* low-density amorphous structure of InGaZnO4 at 5.24 grams per cubic centimetre, In atom (neighbours O at 2.07, 2.07, 2.11, 2.12 and 2.32 Å; nearest metal Zn at 2.96 Å; 5.73 Å from the defect) at an O vacancy holding one H (charge 0; as H on metal; the missing O was bonded to 2 In and 2 Zn; nearest metals In at 2.1 Å, Zn at 2.4 Å, In at 2.4 Å, Zn at 2.6 Å and Ga at 4.1 Å): HSE06 on r2SCAN geometries (remark: not checked against measurements; a learned potential made the glass; this method's Ga and In couplings were 30 to 70% too small in two measured radicals; the isotropic part lacks core polarization; this form is never the stable one in HSE06) isotropic ¹¹⁵In hyperfine coupling 79.6 MHz, principal ¹¹⁵In hyperfine value (smallest in size) 77.0 MHz, principal ¹¹⁵In hyperfine value (middle in size) 77.4 MHz, principal ¹¹⁵In hyperfine value (largest in size) 84.6 MHz
* amorphous SiO2 surface bearing 4.1 OH groups per nm², reaction [C2H3O2]* + Ru(EtCp)(NC4H4) → EtCp* + [C2H3O2]Ru(NC4H4) (Ru(EtCp)(NC4H4) = (ethylcyclopentadienyl)(pyrrolyl)ruthenium) at a full inhibitor layer of acetic acid (bound by AcOH + OH* → C2H3O2* + H2O; 3.4 per nm²), less one molecule per cell,, surface cell area 1.45 nm², p = 10 Pa: transition-state theory on HSE06-D3(BJ)//r2SCAN+rVV10 (remark: not checked against measurements; from a constrained structure, not a true saddle; one patch of a glass that a learned potential made; the slab has a lower form; with estimated vibrations) log10 of the net rate per site in s⁻¹, ignoring competing reactions (150 °C) -34.9, log10 of the net rate per site in s⁻¹, ignoring competing reactions (250 °C) -28.6, log10 of the net rate per site in s⁻¹, ignoring competing reactions (350 °C) -24.3
* amorphous HfO2 with 6.7 OH per nm², reaction C4H7O2* + H* → nPrCOOH at a full inhibitor layer of butanoic acid (bound by nPrCOOH + OH* → C4H7O2* + H2O; 5.0 per nm²), 1.19 nm² cell: r2SCAN+rVV10 (remark: this method missed its lab check on layers' densities and losses; one patch of a glass that a learned potential made) activation barrier 1.41 eV, reaction energy (to the adsorbed products) 1.40 eV, reaction energy (to the separated products) 2.61 eV, desorption energy of the gaseous product 1.20 eV
* reaction HCOOH* → HCO* + OH* on Ru(10-15) precovered with 0.6 cymene per nm², 1.69 nm² cell, cymene: p-cymene: harmonic transition-state theory on optB88-vdW//rev-vdW-DF2 (remark: the same calculation in rev-vdW-DF2 missed its lab check on clean surfaces' barriers; the search may have missed a lower arrangement of the layer) log10 of the backward rate constant in s⁻¹ (300 °C, per site at unit coverages) 1.4
* c-Si, divacancy (V2) (VSi–VSi), N↑ − N↓ equivalent to 1 μB at q = +1 and 0 μB at q = 0: HSE06 hybrid DFT (remark: may be a broken-symmetry spin state) mass-weighted displacement ΔQ between the charge states (+1/0) 1.69 amu^½ Å, largest displacement of an atom between the charge states (+1/0) 0.24 Å